First-principles data

PBE run on HfTiGe2O8 [Pm], +2.4% uniaxial strain along [010] (remark: doubtful) finished: directionally averaged hole effective mass (harmonic mean) = 3.666 m_0